Computed values

Task: estimate the HSE12 result for IrCuZnGa (I-4m2).
Answer: calculated energy band gap 0.00 eV

Q: What does r²SCAN+SOC give for Y$_3$Ge$_2$Si$_2$(001) surface (C2/m) (13.4 Å thick layer)?
A: The calculated energy band gap is 0.00 eV.

Q: What does LDA give for SrAu$_3$Sn$_2$ (C2/m)?
A: The calculated energy band gap is 0.00 eV.

Task: estimate the r2SCAN result for In$_3$GaAsSb$_3$ (R3m).
Answer: calculated energy band gap 0.00 eV

Task: estimate the HSE06 result for LuBiO$_3$(100) surface (Pnma) (6.1 Å thick layer).
Answer: calculated energy band gap 3.52 eV

Task: estimate the HSE06 result for the (100) surface of Sr2Pt2Al3 (C2/m) (4.9 Å film).
Answer: calculated energy band gap 0.00 eV

Q: What does HSEsol give for the (100) surface of Li2BaSiTe4 (I-42m) (3.7 Å film)?
A: The calculated energy band gap is 2.38 eV.

Task: estimate the HSE06 result for SrBaCaNSb (Pmmm).
Answer: calculated energy band gap 0.33 eV

Measurements on bulk BaSi2 (orthorhombic, BaSi2 type, Pnma) find a band gap of 1.3 eV (300 K, indirect; one of two listed values).
Task: estimate the HSE06 result for EuGe2-type BaSi$_2$(10$\bar{1}$1) surface (11.6 Å thick layer).
Answer: calculated energy band gap 0.00 eV

Task: estimate the HSE06 result for WPt$_2$Ni(100) surface (I4/mmm) (9.5 Å thick layer).
Answer: calculated energy band gap 0.00 eV

Task: estimate the HSE06 result for the (110) surface of Y2IrNi (Fm-3m) (4.8 Å film).
Answer: calculated energy band gap 0.00 eV

Task: estimate the HISS result for TiMoSi(001) surface (Pnma) (12.0 Å thick layer).
Answer: calculated energy band gap 0.00 eV

Q: What does HSE06@PBE give for AgBi$_2$S$_3$Cl(010) surface (P2$_1$/m) (9.9 Å thick layer)?
A: The calculated energy band gap is 2.07 eV.

Q: What does HSE06 give for Y$_3$Pd$_2$(100) surface (P4/mbm) (11.5 Å thick layer)?
A: The calculated energy band gap is 0.00 eV.

Task: estimate the HSE03 result for MoPd$_4$(10$\bar{1}$1) surface (R$\bar{3}$m) (7.1 Å thick layer).
Answer: calculated energy band gap 0.00 eV

Q: What does HSE06 give for TaSn$_2$(0001) surface (P6$_2$22) (7.4 Å thick layer)?
A: The calculated energy band gap is 0.00 eV.

Q: What does HSE06 give for Ag$_7$Cu$_2$(001) surface (P$\bar{1}$) (12.0 Å thick layer)?
A: The calculated energy band gap is 0.00 eV.

Q: What does r²SCAN+D3(BJ) give for Al$_3$In$_2$GaSe$_6$ (Cm)?
A: The calculated energy band gap is 1.56 eV.

Task: estimate the r2SCAN result for Al$_2$SSe$_2$ (Imm2).
Answer: calculated energy band gap 2.74 eV

Task: estimate the HISS result for Cs$_2$RbGaF$_6$(110) surface (Fm$\bar{3}$m) (9.7 Å thick layer).
Answer: calculated energy band gap 7.87 eV

Task: estimate the r²SCAN+SOC result for Y$_2$ScZr$_3$N$_6$(010) surface (C2/m) (14.7 Å thick layer).
Answer: calculated energy band gap 0.00 eV

Task: estimate the HSE06 result for a (10$\bar{1}$0)-oriented film of Hf$_6$AgSb$_2$ (thickness: approx. 13 Å, indexing: ordered cell, substitution: Zr for outermost Hf).
Answer: calculated energy band gap 0.00 eV

Q: What does HSE06 give for V3Cr6Mo3Ge4 (P1)?
A: The calculated energy band gap is 0.00 eV.

Task: estimate the HSE12s result for Rb$_2$MnHgCl$_6$(11$\bar{2}$0) surface (R$\bar{3}$) (10.9 Å thick layer) (remark: not the ground state).
Answer: calculated energy band gap 3.70 eV

Q: What does HSE06 give for the (11-20) surface of Sr2AsI (R-3m) (13.7 Å film)?
A: The calculated energy band gap is 1.71 eV.

Q: What does HISS+SOC give for Ba$_2$SrB$_2$O$_6$ (C2/m)?
A: The calculated energy band gap is 6.09 eV.

Task: estimate the r2SCAN result for Co$_2$Ni$_3$Cu (P4/mmm).
Answer: calculated energy band gap 0.00 eV

Task: estimate the HSE06 result for a (11$\bar{2}$0)-oriented film of RbTeF$_6$ (thickness: approx. 8 Å, indexing: ordered cell, substitution: Br for outermost F).
Answer: calculated energy band gap 0.00 eV

Q: What does HSEsol give for the (100) surface of Ru2Rh3Pt4 (C2/m) (16.4 Å film)?
A: The calculated energy band gap is 0.00 eV.

Q: What does PBEsol give for a (111)-oriented film of Sr$_2$Rh (thickness of about 8 Å, with substitution of the outermost Sr by Ca)?
A: The calculated energy band gap is 0.00 eV.

Q: What does SG4 give for Ti$_3$Ga(111) surface (Pm$\bar{3}$m) (6.9 Å thick layer)?
A: The calculated energy band gap is 0.00 eV.

Task: estimate the optB88-vdW result for PtNi3 (I4/mmm).
Answer: calculated energy band gap 0.00 eV